Calculated properties

YAlCl6 in C2, #5 by optB88-vdW => lowest optical phonon frequency at Γ (imaginary shown as negative) 42.92 1/cm
KAsTe2 in R3m by PET-OMAD-S (machine-learned potential) => lowest optical phonon frequency at Γ (imaginary shown as negative) 56.11 1/cm
MgHg4STe4 in I-4m2, +1.5% biaxial strain in the (001) plane by r²SCAN => lowest optical phonon frequency at Γ (imaginary shown as negative) 11.63 1/cm
Ta2Zr3 in Fmmm, #69 by MACE-MPA-0 (machine-learned potential) => lowest optical phonon frequency at Γ (imaginary shown as negative) -32.93 1/cm
LiSbS in C2/m, #12, pressurized to 3 GPa by HSE => lowest optical phonon frequency at Γ (imaginary shown as negative) 68.25 1/cm
TiAl3-type Pd3In in I4/mmm, at 5 GPa by GGA-PBEsol => lowest optical phonon frequency at Γ (imaginary shown as negative) 148.0 1/cm
Hf4GaSi in I422, #97 by GGA-PBEsol => lowest optical phonon frequency at Γ (imaginary shown as negative) 82.66 1/cm
CsRbAu2 in P4/mmm by r²SCAN => lowest optical phonon frequency at Γ (imaginary shown as negative) 37.80 1/cm
PdSe2Br6 in P-1, #2, pressurized to 4 GPa by rVV10 => lowest optical phonon frequency at Γ (imaginary shown as negative) 47.43 1/cm
delafossite PdCoO2, +1.2% isotropic strain within the (0001) plane by PET-MAD-S 1.6 (machine-learned potential) => lowest optical phonon frequency at Γ (imaginary shown as negative) 152.7 1/cm
Te in R-3, #148 by LDA (remark: doubtful: it relaxed to a cell whose proportions differ from the given one's by over 8%) => lowest optical phonon frequency at Γ (imaginary shown as negative) 66.44 1/cm
MgTiO3 in Pnma, #62, lattice fixed to that of MgSiO3 by MACE-MPA-0 (machine-learned potential) => lowest optical phonon frequency at Γ (imaginary shown as negative) -134.3 1/cm